DFT results

Within PBEsol on r2SCAN geometries, the recoil ejection of O from the surface of rearranged form of α-cristobalite SiO2(101) with NH2 (outward normal impulse on the oxygen atom, bound to the surface via 2 silicon neighbors and recessed 2.29 Å from the highest atom, 1.63 nm² simulation cell at 0 K) (remark: not checked against measurements) is found to have a vertical dissociation energy for removing a neutral oxygen atom at fixed geometry of 9.66 eV.
The recoil ejection of SiH from the surface of hydrogen-terminated silicon (111) surface with one H on each topmost atom (kick 25° from the outward normal at a random open azimuth to the group SiH as a whole, which has 3 Si-Si bonds to the surface and whose Si lies 1.50 Å below the highest atom, 1.15 nm² cell at 0 K) was studied in RPBE on r2SCAN geometries (remark: the same calculation in r2SCAN missed its lab check on differences between elements' cohesive energies), where its unrelaxed removal energy of neutral SiH (all atoms fixed) equals 6.10 eV.
The recoil ejection of F from the surface of initially bare TiN(100), then modified (N replaced by 3 F: 1.4 per nm²) (momentum imparted along the outward normal to the topmost atom, F, held to the surface by 1 F-Ti bond, 0.71 nm² surface cell at 0 K) was studied in RPBE on r2SCAN geometries (remark: not checked against measurements), where its vertical dissociation energy for removing a neutral fluorine atom at fixed geometry equals 5.73 eV.
Within HSE06 on r2SCAN geometries, the recoil ejection of SiHF from the surface of Si0.5Ge0.5(100)-(2×1):H surface (initially one H per dimer atom) with HF added at a coverage of 0.8 nm⁻² (entire SiHF fragment knocked perpendicularly away from the surface, initially held by 2 Si–Si bonds with its Si atom 1.47 Å lower than the highest atom, lateral cell area 1.22 nm², 0 K) (remark: not checked against measurements) is found to have an unrelaxed removal energy of neutral SiHF (all atoms fixed) of 4.47 eV.